Relaxed structures from a DFT study of a Si vacancy near the interface of nitrided SiO2 on the polar faces of 4H-SiC

They can include metastable forms and reference structures, such as a clean host or a free molecule. Learned potentials proposed many of the starting structures, and made any amorphous part.

A periodic cell (C166H6N26O124Si243, charge +2), relaxed in HSE06:
565
Lattice="10.6704 11.089 0 -11.524 11.089 0 -0.4669 -0.38 26.8402" pbc="T T T"
C -3.545 11.798 0.567
C 7.56 11.793 0.567
C 3.281 7.294 0.715
C 0.197 7.951 0.692
C -9.499 13.156 0.744
C 1.597 13.156 0.731
C 2.851 18.389 0.711
C -0.23 19.039 0.704
C -0.972 2.944 0.828
C -4.768 6.522 0.761
C -1.402 14.035 0.825
C -5.192 17.607 0.778
C 1.208 5.064 0.898
N -2.732 8.795 0.911
N 8.372 8.791 0.929
N -5.701 9.576 0.899
N 5.402 9.57 0.902
N -0.561 10.978 0.923
N 10.54 10.976 0.938
C 0.779 16.155 0.891
N -1.858 5.829 1.035
N -8.657 10.258 0.983
N 2.444 10.255 0.97
N -6.528 12.475 0.969
N 4.574 12.471 0.953
N -4.437 14.702 1.012
N 6.662 14.702 0.998
N -7.338 15.377 1.019
N 3.758 15.38 1
N -2.283 16.917 1.044
Si -6.08 7.861 1.298
Si 5.021 7.857 1.305
Si 1.984 8.556 1.346
Si -1.059 9.296 1.307
Si -4.002 10.018 1.272
Si 7.099 10.012 1.278
Si -1.803 12.232 1.328
Si 9.299 12.229 1.333
Si -1.481 20.381 1.326
Si 0.759 3.337 1.447
Si -2.331 4.142 1.447
Si -3.061 7.085 1.413
Si -6.966 10.765 1.39
Si 4.133 10.763 1.383
Si -9.955 11.422 1.387
Si 1.143 11.421 1.375
Si -4.85 12.999 1.379
Si 6.249 12.995 1.366
Si -7.774 13.685 1.397
Si 3.324 13.684 1.38
Si 0.331 14.427 1.444
Si 5.405 15.873 1.449
Si 2.51 16.613 1.444
Si -3.483 18.169 1.431
Si 1.554 19.646 1.358
Si 2.938 5.519 1.456
Si -0.17 6.257 1.48
Si -2.754 15.23 1.459
Si -5.688 15.869 1.471
Si -0.595 17.343 1.491
C -6.114 7.78 3.214
C 4.985 7.775 3.221
C 1.984 8.502 3.245
C -0.98 9.248 3.221
C -3.977 10.038 3.202
C 7.123 10.035 3.208
C -1.851 12.231 3.234
C 9.255 12.231 3.247
C -1.399 20.337 3.245
C 0.733 3.343 3.324
C -2.278 4.095 3.318
C 2.87 5.562 3.334
C -0.131 6.297 3.336
C -3.131 7.067 3.289
C -6.963 10.738 3.277
C 4.134 10.738 3.27
C -9.954 11.482 3.286
C 1.143 11.475 3.266
C 6.277 12.95 3.259
C -4.829 12.955 3.278
C -7.829 13.687 3.302
C 3.278 13.687 3.276
C 0.311 14.43 3.313
C -2.702 15.183 3.328
C -5.679 15.916 3.342
C 5.418 15.924 3.315
C 2.445 16.662 3.314
C -0.555 17.384 3.345
C -3.552 18.15 3.308
C 1.553 19.599 3.261
Si 0.295 1.619 3.91
Si 2.432 3.829 3.945
Si -0.565 4.573 3.922
Si -3.557 5.341 3.921
Si 4.576 6.068 3.924
Si 1.581 6.797 3.916
Si -1.422 7.552 3.905
Si -4.41 8.308 3.866
Si 6.691 8.303 3.875
Si -7.395 9.009 3.877
Si 3.702 9.011 3.873
Si 0.714 9.747 3.88
Si -2.267 10.496 3.853
Si 8.831 10.491 3.861
Si -5.253 11.234 3.893
Si 5.842 11.234 3.889
Si -8.242 11.96 3.907
Si 2.851 11.965 3.902
Si -0.136 12.701 3.897
Si -3.127 13.449 3.908
Si 7.969 13.448 3.897
Si -6.119 14.18 3.937
Si 4.99 14.184 3.904
Si 2.018 14.926 3.924
Si -0.984 15.656 3.94
Si -3.976 16.421 3.946
Si 4.146 17.159 3.913
Si 1.154 17.884 3.925
Si -1.841 18.635 3.928
Si 0.291 20.847 3.909
C 0.3 1.632 5.839
C -0.579 4.596 5.813
C -3.561 5.34 5.801
C 4.569 6.064 5.811
C 1.577 6.796 5.808
C -1.426 7.555 5.792
C -4.413 8.292 5.776
C 6.687 8.287 5.784
C -7.391 9.006 5.786
C 3.705 9.007 5.782
C 0.72 9.742 5.779
C -2.269 10.489 5.761
C 8.832 10.486 5.767
C -5.252 11.23 5.796
C 5.844 11.23 5.79
C -8.228 11.955 5.799
C 2.856 11.968 5.796
C -0.137 12.703 5.79
C -3.129 13.447 5.802
C 7.979 13.447 5.792
C -6.14 14.175 5.848
C 4.999 14.187 5.794
C 2.013 14.932 5.809
C -0.985 15.666 5.82
C -3.984 16.415 5.829
C 4.142 17.159 5.801
C 1.151 17.895 5.816
C -1.84 18.642 5.817
C 0.305 20.87 5.83
C 2.409 3.828 5.871
Si 0.672 3.377 6.421
Si -2.3 4.101 6.382
Si 2.868 5.573 6.41
Si -0.147 6.335 6.387
Si -3.133 7.063 6.411
Si -6.107 7.784 6.419
Si 4.988 7.789 6.42
Si 2.003 8.523 6.419
Si -0.987 9.272 6.407
Si -3.97 10.002 6.408
Si 7.122 10.002 6.407
Si -6.947 10.718 6.413
Si 4.135 10.734 6.413
Si -9.908 11.51 6.445
Si 1.148 11.466 6.4
Si -1.844 12.206 6.398
Si 9.25 12.199 6.385
Si -4.831 12.949 6.426
Si 6.269 12.951 6.412
Si 3.293 13.695 6.412
Si 0.302 14.43 6.415
Si -2.7 15.178 6.418
Si -5.692 15.909 6.439
Si 5.409 15.918 6.417
Si 2.44 16.66 6.419
Si -0.562 17.401 6.421
Si -3.552 18.145 6.428
Si 1.579 19.614 6.431
Si -1.405 20.365 6.428
Si -7.85 13.65 6.459
C -1.376 1.117 8.259
C -2.294 4.118 8.252
C -5.257 4.825 8.306
C 2.866 5.533 8.285
C -0.162 6.336 8.262
C -3.126 7.056 8.304
C -6.105 7.774 8.312
C 4.989 7.771 8.311
C -9.094 8.532 8.329
C 2.005 8.509 8.319
C -0.982 9.27 8.302
C -3.967 9.996 8.303
C 7.135 10 8.301
C -6.938 10.706 8.315
C 4.141 10.726 8.31
C 1.155 11.455 8.28
C -1.843 12.199 8.277
C -4.839 12.954 8.315
C 6.284 12.953 8.301
C 3.306 13.695 8.291
C 0.305 14.431 8.297
C -2.708 15.181 8.29
C -5.722 15.876 8.327
C 2.446 16.66 8.298
C -0.563 17.41 8.297
C -3.546 18.138 8.321
C -1.37 20.397 8.321
C -9.818 11.659 8.387
C -7.992 13.562 8.395
Si -1.092 2.856 8.814
Si -3.989 3.593 8.927
Si 1.154 5.229 8.874
Si -1.852 5.827 8.92
Si -4.829 6.545 8.942
Si 0.29 8.052 8.948
Si -2.683 8.778 8.938
Si 5.422 9.497 8.947
Si -0.545 10.992 8.937
Si -3.537 11.714 8.941
Si 7.557 11.721 8.932
Si 4.568 12.455 8.937
Si 1.608 13.17 8.888
Si -1.434 13.931 8.871
Si -4.4 14.68 8.947
Si 3.711 15.418 8.95
Si 0.734 16.189 8.895
Si -2.257 16.896 8.94
Si -3.099 19.876 8.945
Si -7.804 7.279 8.964
Si 3.289 7.288 8.96
Si -5.656 9.475 8.951
Si -8.609 10.213 8.989
Si 2.431 10.24 8.954
Si -11.59 11.035 8.97
Si -6.502 12.397 8.971
C -9.137 12.831 9.045
Si -7.427 15.368 8.989
Si -5.263 17.625 8.951
Si -0.132 19.119 8.962
C -9.391 13.083 10.501
C -0.98 2.835 10.636
C 1.173 5.093 10.691
C 1.626 13.152 10.746
C -1.433 13.92 10.717
C -3.946 3.592 10.811
C -1.821 5.802 10.809
C -4.815 6.538 10.834
C 0.287 8.012 10.846
C -2.674 8.776 10.828
C -5.67 9.472 10.847
C 5.421 9.48 10.842
C -11.62 10.989 10.845
C -0.527 10.988 10.838
C -3.524 11.715 10.833
C 7.574 11.723 10.817
C -6.505 12.433 10.839
C 4.574 12.451 10.828
C -4.38 14.681 10.835
C 0.745 16.194 10.753
C -2.246 16.887 10.838
C -5.244 17.629 10.839
C -3.101 19.868 10.832
C -7.808 7.261 10.864
C 3.284 7.263 10.854
C -8.649 10.207 10.871
C 2.43 10.224 10.862
C -7.369 15.412 10.866
C 3.729 15.412 10.855
C -0.139 19.104 10.864
Si 0.781 3.295 11.012
Si 0.312 14.42 11.145
Si -1.379 1.138 11.413
Si -2.22 4.068 11.399
Si -3.104 7.048 11.428
Si -1.803 12.229 11.441
Si -4.799 12.956 11.45
Si 6.279 12.96 11.433
Si -7.78 13.68 11.434
Si -2.648 15.149 11.444
Si -3.526 18.134 11.436
Si -5.224 4.816 11.476
Si 2.859 5.538 11.48
Si -0.124 6.275 11.464
Si -6.102 7.74 11.499
Si 4.995 7.748 11.493
Si -9.103 8.473 11.496
Si 1.991 8.494 11.483
Si -0.973 9.279 11.475
Si -3.966 9.993 11.459
Si 7.127 9.997 11.451
Si -6.934 10.706 11.479
Si 4.147 10.723 11.46
Si -9.918 11.45 11.478
Si 1.171 11.481 11.505
Si 3.284 13.685 11.462
Si -5.642 15.91 11.484
Si 2.425 16.62 11.496
Si -0.541 17.358 11.496
Si -1.4 20.358 11.479
C 0.807 3.262 12.744
C 0.316 14.412 12.867
C -1.354 1.171 13.297
C -2.165 4.033 13.3
C -3.084 7.048 13.286
C -3.976 9.999 13.339
C 7.119 10.008 13.33
C 4.147 10.706 13.345
C -1.785 12.252 13.335
C -4.826 12.964 13.309
C 6.27 12.97 13.295
C -7.824 13.677 13.328
C -3.518 18.145 13.295
C -5.172 4.821 13.384
C 2.83 5.488 13.399
C -0.107 6.228 13.397
C -6.115 7.709 13.414
C 4.975 7.714 13.406
C -9.117 8.472 13.37
C 1.976 8.473 13.36
C -0.974 9.301 13.379
C -6.943 10.696 13.354
C -9.909 11.494 13.448
C 3.272 13.695 13.366
C -2.611 15.132 13.357
C -5.608 15.914 13.388
C 2.408 16.583 13.428
C -0.546 17.335 13.444
C -1.403 20.398 13.377
C 1.175 11.498 13.488
Si 0.381 1.819 13.823
Si 2.234 3.715 13.821
Si -0.336 4.351 13.787
Si -2.676 2.352 13.898
Si -3.408 5.318 13.9
Si -1.406 7.568 13.943
Si -7.402 8.966 13.934
Si 3.691 8.977 13.921
Si -2.284 10.546 13.947
Si 8.813 10.552 13.929
Si 5.838 11.249 13.94
Si -0.057 12.923 13.892
Si -3.103 13.44 13.929
Si 1.794 14.817 13.884
Si -0.789 15.464 13.9
Si -3.846 16.418 13.923
Si 4.56 5.954 14.045
Si -4.383 8.251 13.967
Si 6.708 8.261 13.964
Si -5.253 11.241 13.951
Si -8.171 11.962 13.988
Si 2.918 11.972 14.002
Si -6.087 14.208 13.98
Si 5.006 14.21 13.988
Si -1.839 18.667 13.957
Si -6.532 5.948 14.055
Si 1.576 6.72 14.069
Si -10.368 9.727 14.056
Si 0.729 9.734 14.065
Si 1.15 17.811 14.091
C 0.747 3.289 15.072
C 0.318 14.381 15.181
H -4.362 8.24 15.446
H 6.715 8.264 15.442
O -2.686 2.198 15.533
O -3.092 5.418 15.504
O -7.608 8.936 15.55
O 3.492 8.93 15.539
O -3.555 16.548 15.53
O -2.546 10.733 15.576
O 8.569 10.758 15.556
O -7.88 12.062 15.606
O 3.229 12.052 15.62
O -3.127 13.273 15.564
O 4.54 5.665 15.677
N -1.565 7.751 15.651
N -5.219 11.502 15.685
N 5.89 11.508 15.675
N -6.159 14.192 15.732
N 4.96 14.188 15.744
O 4.135 16.751 15.688
N -2.016 18.875 15.662
N 1.642 6.778 15.84
N 0.749 9.409 15.801
N 0.314 20.52 15.796
N 1.213 17.887 15.863
H 0.703 3.283 16.158
Si -3.596 11.84 16.196
Si 7.51 11.858 16.177
Si -8.966 8.442 16.29
Si 2.141 8.42 16.278
Si -6.466 12.555 16.284
Si 4.641 12.553 16.288
H 0.304 14.352 16.269
Si -2.074 6.289 16.414
Si -2.528 17.418 16.43
O -0.702 5.417 16.675
Si -0.603 8.759 16.689
Si -6.51 15.584 16.727
Si 4.599 15.577 16.735
O -1.156 16.544 16.688
Si -1.042 19.875 16.69
Si 0.632 6.239 17.173
Si 0.188 17.353 17.182
O -4.957 5.175 17.697
O -2.85 6.741 17.723
O 0.043 7.663 17.704
O -5.395 16.272 17.688
O -3.3 17.867 17.743
O -0.392 18.784 17.709
O 2.597 8.396 17.801
O -8.522 8.46 17.815
O -1.291 9.684 17.816
O -3.608 11.954 17.77
O 7.501 11.975 17.753
O -7.593 15.018 17.831
O 3.51 15.011 17.834
O -1.74 20.795 17.817
O -6.619 12.611 17.894
O 4.485 12.602 17.9
Si -4.197 6.343 18.512
Si -4.644 17.438 18.519
O 1.171 5.646 18.603
O 0.727 16.754 18.609
O -5.1 7.676 18.68
O 5.961 7.67 18.693
Si 3.568 13.663 18.749
O 0.31 0.648 18.814
O -0.172 11.754 18.84
Si -7.52 13.676 18.755
O 2.083 13.062 18.93
O -8.999 13.075 18.96
Si -1.083 10.46 19.217
Si -1.496 21.571 19.212
Si 2.465 8.851 19.332
O -5.086 10.338 19.302
O 6.049 10.335 19.286
O 2.041 10.409 19.319
Si -3.903 11.451 19.269
Si 7.205 11.476 19.255
Si -8.623 8.856 19.363
O -8.997 10.427 19.416
Si 1.286 11.823 19.549
Si -9.787 11.831 19.578
Si -5.551 8.83 19.728
Si 5.537 8.847 19.725
O -2.54 10.777 19.759
O 8.588 10.857 19.764
O -3.637 5.807 19.918
O -4.078 16.89 19.92
Si 0.694 6.368 20.023
O -7.139 8.737 19.97
O 3.945 8.803 19.959
Si 0.253 17.47 20.032
O -0.94 6.194 20.119
O 1.436 7.831 20.07
O -4.09 12.793 20.142
O 6.981 12.813 20.126
O -1.382 17.299 20.122
O 1.001 18.929 20.081
O -6.896 13.879 20.22
O 4.173 13.857 20.223
O -0.374 9.82 20.565
O -0.8 20.922 20.562
Si -2.281 5.503 20.748
Si -2.717 16.592 20.747
O -2.594 14.965 20.843
O -2.174 3.876 20.852
O -4.862 8.468 21.134
O 6.203 8.472 21.137
O 1.017 11.945 21.154
O -10.113 11.976 21.17
Si -3.19 2.701 21.328
Si -3.599 13.786 21.333
O 1.204 5.67 21.398
O 0.759 16.764 21.403
Si -6.391 13.701 21.743
Si 4.69 13.695 21.743
Si -10.891 10.7 21.831
Si 0.218 10.688 21.827
O -4.97 14.467 21.883
O 6.107 14.47 21.876
O -2.526 6.107 22.217
O -3.474 10.423 22.172
O 7.617 10.413 22.153
O -6.083 12.164 22.17
O 5.009 12.163 22.182
O -2.962 17.184 22.221
O -2.474 1.834 22.497
Si -4.474 9.209 22.497
Si 6.613 9.208 22.497
O -2.877 12.931 22.507
O -0.574 0.073 22.773
O -9.842 9.939 22.806
O 1.26 9.925 22.808
O -0.986 11.166 22.767
O -7.521 14.213 22.762
O 3.559 14.211 22.758
Si 1.301 5.775 23.002
Si -2.542 11.428 23.009
Si 8.538 11.422 22.998
Si 0.864 16.873 23.006
O -5.762 9.813 23.255
O 5.34 9.817 23.274
O 7.344 8.146 23.42
O -3.747 8.151 23.43
O 1.843 4.361 23.531
Si -3.364 6.599 23.485
O 2.348 6.908 23.472
Si -6.233 11.322 23.542
O 1.408 15.46 23.535
Si -3.794 17.685 23.488
O 1.912 18.008 23.467
Si 4.86 11.325 23.556
O -4.702 5.71 23.684
O -5.129 16.794 23.698
O -0.085 6.107 23.755
O -0.518 17.208 23.764
O -7.791 11.302 23.886
O 3.304 11.294 23.9
Si 3.194 3.663 24.038
Si 2.757 14.756 24.035
Si -9.063 10.368 24.165
Si 2.03 10.359 24.171
O -2.89 11.119 24.579
O 8.188 11.107 24.566
O -6.52 7.322 24.71
O 4.581 7.32 24.725
O 4.194 4.686 24.792
Si -5.81 5.869 24.835
O -2.455 6.529 24.801
Si -8.116 7.53 24.805
Si 2.984 7.522 24.812
O -5.379 11.949 24.791
O 5.712 11.958 24.804
O 3.765 15.778 24.782
O -2.886 17.63 24.806
Si 5.291 5.866 24.851
O 2.541 9.05 24.945
O -8.548 9.06 24.938
Si -0.971 6.049 25.104
O -10.003 11.235 25.147
O 1.082 11.233 25.139
O -8.872 13.637 25.084
O 2.216 13.637 25.076
Si -1.403 17.146 25.113
O -0.046 2.172 25.244
O -0.483 13.265 25.238
O -2.818 2.364 25.377
O -3.257 13.463 25.378
O -1.117 4.475 25.503
Si -3.92 11.96 25.52
Si 7.178 11.954 25.52
O -1.553 15.571 25.502
Si 1.434 1.665 25.696
Si 0.997 12.754 25.688
Si -1.36 2.916 25.845
Si -1.794 14.01 25.844
O -0.304 7.14 26.144
O -4.994 5.872 26.226
O 2.531 6.712 26.156
O -5.421 16.95 26.244
O 2.098 17.817 26.151
O -0.738 18.237 26.155
H 0.785 4.687 26.649
H 0.348 15.782 26.642
